Calculated properties

| crystal | symmetry | system | method | remark | quadrupole coupling constant CQ of ⁹⁹Tc [MHz] | EFG asymmetry (Vxx − Vyy)/Vzz |
|---|---|---|---|---|---|---|
| bixbyite indium oxide | #206 | Tc atom occupying an In lattice site (TcIn), charge +1, spin 3/2, on the In site with 6 O at a mean 2.18 Å, about S6 symmetry, nucleus: Tc with 6 O at 2.04 Å, part of the defect and with the most spin | HSE | not checked against measurements | -17.7 | 0.00 |